Relaxed structures from a DFT study of these cases:
- interstitial N in PdSi (Pnma)
- off-center N on Si's site in PdSi (Pnma)
- off-center N on Pd's site in PdSi (Pnma)
- the rearranged defect that replaces one Si with N in PdSi (Pnma)

They can include metastable forms and reference structures, such as a clean host or a free molecule. Learned potentials proposed many of the starting structures, and made any amorphous part.

A periodic cell (NPd96Si95), relaxed in r2SCAN:
192
Lattice="-11.1662 10.3421 0 11.1662 10.3421 0 0 10.3421 -12.2719" pbc="T T T"
Si -3.776 26.73 -11.85
Si 1.822 12.928 -11.836
Si -3.778 16.358 -11.845
Si 1.811 16.38 -11.834
Si -9.335 19.821 -11.828
Si -3.766 19.833 -11.83
Si 1.808 19.816 -11.847
Si 7.371 19.813 -11.827
Si 7.394 23.24 -11.848
Si -3.762 23.3 -11.841
Si 1.804 23.261 -11.844
Si 1.809 26.724 -11.811
Pd 0.034 11.204 -11.098
Pd -5.574 14.618 -11.132
Pd 0.027 14.634 -11.123
Pd -5.567 18.114 -11.09
Pd 0.017 18.101 -11.11
Pd 5.601 18.104 -11.068
Pd -5.562 21.552 -11.079
Pd 0.019 21.559 -11.115
Pd 0.018 24.98 -11.077
Pd 0.008 28.464 -11.076
Pd 5.602 14.612 -11.047
Pd 5.592 21.596 -11.032
Pd -2.767 14.622 -10.427
Pd 2.812 14.655 -10.367
Pd -8.36 18.11 -10.37
Pd -2.774 18.076 -10.426
Pd 2.81 18.103 -10.38
Pd 8.388 18.094 -10.378
Pd 2.805 21.531 -10.375
Pd 8.39 21.548 -10.358
Pd -8.351 21.555 -10.377
Pd -2.779 21.575 -10.411
Pd -2.775 25.009 -10.377
Pd 2.795 24.972 -10.383
Si -6.595 16.359 -9.71
Si -0.957 16.357 -9.688
Si -0.973 19.835 -9.688
Si -0.993 26.72 -9.652
Si -0.998 9.494 -9.64
Si -0.986 12.93 -9.647
Si 4.608 12.908 -9.613
Si 4.605 16.368 -9.634
Si -6.537 19.829 -9.6
Si 4.609 19.832 -9.628
Si -0.992 23.262 -9.638
Si 4.585 23.29 -9.618
Si 0.967 11.225 -8.762
Si -4.603 14.626 -8.82
Si 0.995 14.646 -8.775
Si -10.2 18.107 -8.755
Si -4.555 18.121 -8.751
Si 0.997 18.103 -8.766
Si 0.979 21.546 -8.778
Si 0.955 24.954 -8.751
Si 6.575 14.626 -8.736
Si 6.57 18.098 -8.747
Si -4.575 21.494 -8.721
Si 6.573 21.582 -8.722
Pd 2.756 9.532 -8.054
Pd -8.435 16.337 -8.077
Pd -2.798 16.324 -8.123
Pd -2.759 19.827 -8.12
Pd -2.817 9.495 -8.018
Pd 2.782 12.918 -8.009
Pd -2.808 12.978 -8.012
Pd 2.777 16.381 -8.018
Pd 8.348 16.367 -8.025
Pd 2.777 19.817 -8.022
Pd -2.811 23.247 -8.024
Pd 2.764 23.259 -8.012
Pd -5.62 16.329 -7.443
Pd -0.045 9.5 -7.306
Pd 5.575 12.889 -7.293
Pd -5.6 12.983 -7.283
Pd -0.018 12.954 -7.327
Pd -0.025 16.366 -7.312
Pd 5.575 16.362 -7.297
Pd -5.521 19.778 -7.253
Pd -0.023 19.847 -7.308
Pd 5.577 19.834 -7.294
Pd -0.03 23.217 -7.293
Pd -0.047 26.702 -7.311
Si -1.676 18.101 -6.781
Si -7.569 18.099 -6.693
Si -1.824 7.758 -6.583
Si -1.824 11.245 -6.575
Si 3.794 11.181 -6.562
Si 3.778 14.647 -6.565
Si 9.342 14.622 -6.579
Si -7.424 14.665 -6.565
Si 3.794 18.097 -6.573
Si -1.872 21.475 -6.553
Si 3.79 21.55 -6.567
Si -1.816 14.71 -6.534
Si -3.834 16.427 -5.816
Si -3.769 9.503 -5.674
Si 1.762 9.509 -5.698
Si 7.405 12.834 -5.663
Si 1.787 12.939 -5.666
Si -3.787 13.009 -5.65
Si -9.395 16.356 -5.701
Si 1.808 16.379 -5.677
Si 7.391 16.36 -5.681
Si 1.829 19.828 -5.684
Si 1.794 23.263 -5.671
N -2.872 17.95 -5.445
Pd -5.882 17.875 -5.157
Si -4.012 19.381 -5.159
Pd -0.007 4.285 -4.968
Pd -0.023 7.757 -4.966
Pd -5.556 11.234 -4.952
Pd -0.007 11.251 -4.966
Pd 5.605 14.618 -4.959
Pd 0.064 14.689 -4.99
Pd 5.609 18.103 -4.955
Pd 0.012 21.504 -4.961
Pd 5.578 11.223 -4.929
Pd -5.591 14.774 -4.944
Pd 0.11 18.088 -4.915
Pd 2.695 7.771 -4.263
Pd -2.777 14.799 -4.27
Pd -2.788 21.351 -4.258
Pd -2.784 7.758 -4.242
Pd 2.8 11.183 -4.245
Pd -2.782 11.252 -4.239
Pd 8.379 14.617 -4.245
Pd -8.367 14.657 -4.235
Pd 2.808 14.661 -4.221
Pd 2.845 18.097 -4.23
Pd 2.826 21.559 -4.234
Si -2.054 17.429 -3.867
Si -0.998 6.015 -3.518
Si 4.689 9.319 -3.476
Si -6.549 9.496 -3.505
Si -0.997 9.513 -3.522
Si 4.584 12.913 -3.505
Si 10.162 12.881 -3.533
Si -6.541 12.996 -3.522
Si -0.994 13.053 -3.536
Si 4.615 16.359 -3.509
Si -0.966 19.775 -3.475
Si -6.467 16.49 -3.364
Pd -4.526 18.253 -2.913
Si 0.985 4.311 -2.633
Si -4.6 7.758 -2.615
Si 0.949 7.763 -2.619
Si 6.56 11.096 -2.613
Si -4.595 11.242 -2.62
Si 0.97 11.219 -2.645
Si 6.563 14.614 -2.621
Si -4.581 14.745 -2.605
Si 0.917 14.711 -2.649
Si 1.01 18.04 -2.608
Si 0.991 21.528 -2.635
Pd -2.815 6.02 -1.909
Pd 2.767 6.049 -1.893
Pd -8.372 9.49 -1.895
Pd -2.812 9.5 -1.905
Pd 2.764 9.467 -1.905
Pd -8.378 12.937 -1.894
Pd 2.755 12.928 -1.906
Pd 8.356 12.872 -1.916
Pd -2.803 13.003 -1.913
Pd 2.794 16.365 -1.881
Pd 8.439 9.578 -1.797
Pd -2.768 16.351 -1.842
Pd -0.005 2.575 -1.191
Pd -0.023 6.022 -1.178
Pd -5.586 9.504 -1.169
Pd -0.028 9.502 -1.181
Pd -0.019 12.929 -1.182
Pd 5.561 12.874 -1.185
Pd -5.591 12.959 -1.175
Pd 5.576 16.363 -1.173
Pd 0.026 19.802 -1.175
Pd -5.664 16.313 -1.064
Pd 0.036 16.389 -1.127
Pd 5.476 9.594 -1.041
Si -1.809 4.279 -0.478
Si -1.806 7.757 -0.472
Si -1.817 11.246 -0.469
Si 3.77 14.628 -0.455
Si -1.795 18.088 -0.478
Si 3.773 4.311 -0.424
Si -7.377 7.762 -0.443
Si 3.814 7.77 -0.449
Si -7.372 11.218 -0.44
Si 3.75 11.211 -0.431
Si 9.388 11.242 -0.401
Si -1.766 14.681 -0.448

A periodic cell (NPd96Si95), relaxed in r2SCAN:
192
Lattice="-11.1662 10.3421 0 11.1662 10.3421 0 0 10.3421 -12.2719" pbc="T T T"
Si 1.812 12.938 -11.839
Si -3.776 16.367 -11.835
Si 1.809 16.384 -11.834
Si -9.352 19.822 -11.827
Si -3.776 19.83 -11.835
Si 1.809 19.814 -11.834
Si 7.386 19.826 -11.839
Si 7.397 23.249 -11.841
Si -3.769 23.291 -11.841
Si 1.812 23.259 -11.839
Si -3.78 26.713 -11.839
Si 1.815 26.718 -11.827
Pd 0.024 11.211 -11.092
Pd -5.569 14.628 -11.113
Pd 0.02 14.64 -11.111
Pd -5.569 18.099 -11.102
Pd 0.014 18.099 -11.098
Pd 5.602 18.099 -11.058
Pd -5.569 21.569 -11.113
Pd 0.02 21.557 -11.111
Pd 0.024 24.986 -11.092
Pd -0.015 28.441 -11.117
Pd 5.597 14.595 -11.026
Pd 5.597 21.603 -11.026
Pd -2.772 14.635 -10.414
Pd 2.806 14.66 -10.366
Pd -8.371 18.099 -10.386
Pd -2.776 18.099 -10.406
Pd 2.81 18.099 -10.372
Pd 8.383 18.099 -10.385
Pd 2.806 21.537 -10.366
Pd -8.365 21.56 -10.384
Pd -2.772 21.562 -10.414
Pd 8.391 21.553 -10.352
Pd -2.775 24.987 -10.352
Pd 2.802 24.979 -10.384
Si -1.001 9.479 -9.656
Si -6.576 16.362 -9.672
Si -0.967 16.364 -9.667
Si -6.576 19.835 -9.672
Si -0.967 19.834 -9.667
Si -1.001 26.719 -9.656
Si -0.988 12.934 -9.636
Si 4.593 12.9 -9.612
Si 4.611 16.363 -9.629
Si 4.611 19.834 -9.629
Si -0.988 23.263 -9.636
Si 4.593 23.297 -9.612
Si 0.959 11.231 -8.759
Si 0.986 14.648 -8.767
Si -4.591 14.66 -8.781
Si -10.212 18.099 -8.781
Si -4.581 18.099 -8.769
Si 1 18.099 -8.756
Si -4.591 21.538 -8.781
Si 0.986 21.549 -8.767
Si 0.959 24.966 -8.759
Si 6.571 14.616 -8.72
Si 6.569 18.099 -8.745
Si 6.571 21.582 -8.72
Pd 2.743 9.516 -8.072
Pd -8.424 16.34 -8.072
Pd -2.783 16.346 -8.094
Pd -2.783 19.851 -8.094
Pd -2.82 9.489 -8.024
Pd 2.771 12.92 -8.01
Pd -2.81 12.971 -8.012
Pd 2.78 16.376 -8.022
Pd 8.346 16.367 -8.024
Pd 2.78 19.821 -8.022
Pd -2.81 23.226 -8.012
Pd 2.771 23.277 -8.01
Pd -5.59 16.361 -7.369
Pd -5.59 19.837 -7.369
Pd -0.047 9.49 -7.319
Pd 5.567 12.867 -7.282
Pd -5.599 12.988 -7.282
Pd -0.019 12.962 -7.299
Pd -0.019 16.358 -7.293
Pd 5.576 16.362 -7.292
Pd -0.019 19.84 -7.293
Pd 5.576 19.835 -7.292
Pd -0.019 23.236 -7.299
Pd -0.047 26.707 -7.319
Si -7.547 18.099 -6.69
Si -1.653 18.099 -6.704
Si -1.828 7.757 -6.582
Si -1.824 11.233 -6.581
Si 3.767 11.176 -6.56
Si 3.787 14.64 -6.569
Si 9.342 14.622 -6.581
Si -7.399 14.679 -6.56
Si 3.795 18.099 -6.576
Si 3.787 21.557 -6.569
Si -1.848 14.711 -6.548
Si -1.848 21.486 -6.548
Si -3.773 9.496 -5.679
Si 1.77 9.49 -5.709
Si 7.383 12.845 -5.655
Si 1.81 12.907 -5.669
Si -3.783 13.01 -5.655
Si -9.396 16.365 -5.709
Si 1.841 16.365 -5.684
Si 7.393 16.359 -5.679
Si 1.841 19.832 -5.684
Si 1.81 23.29 -5.669
Si -3.833 16.597 -5.649
Si -3.833 19.601 -5.649
N -2.933 18.099 -5.525
Pd -5.838 18.099 -5.158
Pd -0.004 4.293 -4.971
Pd -0.022 7.757 -4.969
Pd -5.558 11.242 -4.955
Pd -0.004 11.22 -4.971
Pd 5.609 14.613 -4.955
Pd 0.022 14.662 -4.959
Pd 5.607 18.099 -4.954
Pd 0.022 21.535 -4.959
Pd 5.585 11.097 -4.929
Pd -5.581 14.758 -4.929
Pd 0.117 18.099 -4.918
Pd 2.701 7.757 -4.266
Pd -2.788 14.806 -4.264
Pd -2.788 21.392 -4.264
Pd -2.783 7.757 -4.238
Pd -2.787 11.238 -4.242
Pd 2.812 11.162 -4.24
Pd 2.823 14.632 -4.234
Pd 8.379 14.617 -4.242
Pd -8.354 14.694 -4.24
Pd 2.856 18.099 -4.232
Pd 2.823 21.565 -4.234
Si -1.001 6.015 -3.516
Si -6.547 9.501 -3.512
Si -1.001 9.498 -3.516
Si 4.614 12.859 -3.527
Si 10.169 12.896 -3.525
Si -6.553 12.996 -3.527
Si -0.997 12.959 -3.525
Si -0.991 16.426 -3.502
Si 4.619 16.355 -3.512
Si -0.991 19.772 -3.502
Si 4.72 9.292 -3.401
Si -6.447 16.564 -3.401
Pd -4.626 18.099 -2.785
Si 0.99 4.319 -2.638
Si -4.601 7.757 -2.615
Si 0.951 7.757 -2.621
Si 6.579 11.082 -2.612
Si -4.603 11.248 -2.622
Si 0.99 11.194 -2.638
Si 6.564 14.608 -2.622
Si 0.977 14.661 -2.635
Si -4.587 14.773 -2.612
Si 1.018 18.099 -2.608
Si 0.977 21.536 -2.635
Pd -2.815 6.021 -1.902
Pd 2.771 6.062 -1.895
Pd -8.371 9.498 -1.894
Pd -2.815 9.492 -1.902
Pd 2.771 9.451 -1.895
Pd -8.388 12.946 -1.905
Pd 2.779 12.909 -1.905
Pd 8.357 12.873 -1.913
Pd -2.809 12.982 -1.913
Pd 2.796 16.357 -1.894
Pd 8.424 9.574 -1.834
Pd -2.743 16.281 -1.834
Pd -0.011 2.591 -1.186
Pd -0.023 6.022 -1.175
Pd -5.591 9.502 -1.175
Pd -0.023 9.492 -1.175
Pd -0.011 12.922 -1.186
Pd 5.57 12.873 -1.188
Pd -5.597 12.982 -1.188
Pd 0.018 16.376 -1.167
Pd 5.576 16.354 -1.175
Pd 0.018 19.821 -1.167
Pd 5.479 9.598 -1.024
Pd -5.687 16.257 -1.024
Si -1.814 4.281 -0.466
Si -7.38 7.757 -0.454
Si -1.806 7.757 -0.461
Si -7.385 11.229 -0.452
Si -1.814 11.232 -0.466
Si 3.781 14.626 -0.452
Si -1.854 18.099 -0.513
Si 3.754 4.307 -0.419
Si 3.816 7.757 -0.433
Si 3.754 11.206 -0.419
Si 9.38 11.231 -0.404
Si -1.787 14.625 -0.404
